DFT results

Crystal  Case  Method  Remark  Result
Si2H6* → SiH3SiH2* + H* on Ni/Si-terminated NiSi(111) with 8.6 preadsorbed CO per nm²  1.16 nm² of surface per periodic cell  rev-vdW-DF2  not checked against measurements; the surface itself rearranges; the layer rearranges into a higher form than its reference, and a lower one may exist  reaction energy with each species adsorbed separately 0.09 eV
reaction Al(N(CH3)2)2(Me-amd)* → Al(N(CH3)2)2* + Me-amd* on Al/Cu-terminated η2-CuAl(001) (axes b < c < a)  Me-amd: N,N'-dimethylacetamidinate  RPBE//rev-vdW-DF2  this method puts whole depositions too far uphill  reaction energy with each species adsorbed separately -0.73 eV
amorphous Ta3N5  reaction Ta-N + HBr → Ta-Br + H-N of one molecule with one Ta-N bond, at one 1.94 Å bond picked for a low product, with the attacked Ta bonded to 5 N, and the leaving N to 3 Ta at angles of 100° and 102° to the bond  r2SCAN+rVV10  this method missed its lab check on reaction energies; a learned potential made the glass; other bonds change too; the search is unsure in glasses with a metal; the molecule falls apart with no barrier; the attacked bond doesn't fully break  Δ_rE relative to the infinitely separated molecule and glass, negative if exoergic -0.63 eV
SiI2CH3* dissociation to SiICH3* + I* on the Ti5Si3(0001) surface exposing both Si and Ti  -  RPBE//rev-vdW-DF2  not checked against measurements; the program warned about an electronic state  reaction energy with each species adsorbed separately -1.12 eV